AgGa2Se4 (P-42m), Cd substituting for Ag, 1 in 4
functional: vdW-DF3-opt2
density of states within about 0.4 eV of the Fermi energy: 0.397 states/eV per atom

Rh6BSn4 (P63/mmc), neutral Sn vacancy (site 1 of 3), 44-atom cell
functional: HSEsol
density of states within about 0.4 eV of the Fermi energy: 0.279 states/eV per atom

AlB2-type zirconium diboride (P6/mmm), point defect Fe_Zr, 1/8 substitution
functional: AM05
density of states within about 0.4 eV of the Fermi energy: 0.192 states/eV per atom
spin polarization P close to the Fermi level: -6.86 %
total spin moment per cell: 3.162 μB
maximum spin magnetic moment on a single atom: 2.708 μB

Y4O (Pm-3m), point defect V_Y[0] (14-fold site), 35-atom host supercell
functional: HSE06
density of states within about 0.4 eV of the Fermi energy: 0.924 states/eV per atom

InAl2GaCo3 (C2/m)
functional: r²SCAN
density of states within about 0.4 eV of the Fermi energy: 0.423 states/eV per atom
spin polarization P close to the Fermi level: 16.67 %
maximum spin magnetic moment on a single atom: 0.510 μB

ordered CaNi2Al0.5Ga1.5 (C222)
functional: r2SCAN-L
density of states within about 0.4 eV of the Fermi energy: 0.586 states/eV per atom

GaCo2Ge (Fm-3m), point defect V_Ga[0], 32-atom host supercell
functional: r2SCAN+rVV10
density of states within about 0.4 eV of the Fermi energy: 0.416 states/eV per atom
spin polarization P close to the Fermi level: 20.18 %
total spin moment per cell: 9.994 μB
maximum spin magnetic moment on a single atom: 0.747 μB

Sn5Mg (P-62m), point defect Sn_Mg[0], 36-atom host supercell
functional: LDA
remark: doubtful
density of states within about 0.4 eV of the Fermi energy: 0.494 states/eV per atom

cobalt aluminide (P3m1), point defect Cu_Co (site 2 of 4), doped with 25% copper
functional: r²SCAN
density of states within about 0.4 eV of the Fermi energy: 0.586 states/eV per atom
spin polarization P close to the Fermi level: -39.08 %
total spin moment per cell: 3.585 μB
maximum spin magnetic moment on a single atom: 1.519 μB

Ti11NbNi12Ag6 (Amm2)
functional: PBEsol
density of states within about 0.4 eV of the Fermi energy: 0.853 states/eV per atom

(001)-oriented IrNb surface (Pmma), 9.6 Å thick film
functional: HSE06
density of states within about 0.4 eV of the Fermi energy: 0.730 states/eV per atom

InCaGe (P6_3/mmc), point defect V_In[0], 36-atom host supercell
functional: PBEsol
density of states within about 0.4 eV of the Fermi energy: 0.241 states/eV per atom

Mo3TiS5Se3 (P3m1), point defect P_Se (site 3 of 3), 1/9 substitution
functional: rev-vdW-DF2
density of states within about 0.4 eV of the Fermi energy: 0.296 states/eV per atom

Ir4ScY3 (P4/mmm), point defect V_Sc[0], 32-atom host supercell
functional: BEEF-vdW
remark: doubtful
density of states within about 0.4 eV of the Fermi energy: 0.397 states/eV per atom

AlRhLi2 (F-43m)
functional: PBEsol
density of states within about 0.4 eV of the Fermi energy: 0.310 states/eV per atom

Zn3Hf3N (Fd-3m)
functional: BEEF-vdW
remark: doubtful: the average over energy may be far from the value at the Fermi level itself, and can even change the other way
density of states within about 0.4 eV of the Fermi energy: 0.598 states/eV per atom